First-principles data

Na2PbS3SeTh [Pm] by SevenNet-0 (machine-learned potential) -> shear modulus (VRH average) 15.72 GPa, E_VRH 40.87 GPa, ν_H 0.300, longitudinal sound velocity v_l (polycrystalline) 3.252 km/s, aggregate shear-wave velocity V_S 1.737 km/s, θ_D from elastic constants 194.2 K
MoTa [Fd-3m] by r2SCAN-L -> formation energy -0.1 eV atom⁻¹
Al2IrPt2 [P-3m1], at 20 GPa by sX-LDA -> calculated bandgap energy 0.0 eV
B3 beryllium telluride, -0.75% uniaxial strain along [001] by DFT (PBEsol) -> strain-induced change in total energy 0.349 meV atom⁻¹, uniaxial stress (+ tensile, − compressive) -0.581 GPa
FeNiPt [I4mm] by DFT (PBEsol) -> calculated bandgap energy 0.0 eV
Co2LaSiSn [I4mm] by PET-OMat-S (machine-learned potential) -> cell volume per atom 18 Å³ per atom
MgN2Ti3 [P63/mmc] by HISS -> density of states within about 0.4 eV of the Fermi energy 0.324 states/eV per atom
aluminum niobate [I41md], +0.75% shear strain between [001] and [100] by MACE-MPA-0 (machine-learned potential) (remark: without LO-TO splitting) -> highest optical phonon frequency at Γ 809 cm^-1
Ag2CaGe2Y [P-3m1] by hybrid DFT (HSE06) -> wavenumber of the lowest-lying optical phonon at the Brillouin zone centre (negative if imaginary) -33.34 cm^-1
Ge2BiSbTe5 [R3m] by hybrid DFT (HSE06) -> calculated bandgap energy 0.4 eV
In2Te [C2/m], -4.5% biaxial strain in the (001) plane, other dimensions held by DFT (PBEsol) (remark: without LO-TO splitting) -> highest optical phonon frequency at Γ 149 cm^-1
BaCa2Ni4Si4Sr [I4mm] by PET-OMat-S (machine-learned potential) -> aggregate shear-wave velocity V_S 2.556 km/s, θ_D from elastic constants 299.1 K